Simulation summary

Within RPBE//rev-vdW-DF2, the reaction AlH(CH3)2* → Al(CH3)2* + H* on Al/Sc-terminated Al3Sc(111) precovered with 2.5 Me-amd per nm² (2.03 nm² cell, Me-amd: N,N'-dimethylacetamidinate) is found to have a reverse activation barrier from the separately adsorbed products of 0.33 eV and an energy of the transition state relative to the gas-phase reactant of 0.57 eV.
P6_3mc GaN with a substitutional As_N concentration of 6.1×10²⁰ cm⁻³ (1.39% of N sites) (periodic array of neutral dopants, at the undoped r2SCAN lattice, no spin-orbit coupling) was studied in DFT (r2SCAN) (remark: not checked against measurements), where its band velocity relative to the undoped band's (corrected for the array's band folding, conduction band, at the level that one electron per dopant would reach) equals 1, its spectral weight kept by the unfolded band (conduction band, at the level that one electron per dopant would reach) equals 97 %, its share of the band on As (conduction band, at the level that one electron per dopant would reach) equals 0.5 % and its share of the band on the replaced atom before doping (conduction band, at the level that one electron per dopant would reach) equals 0.9 %.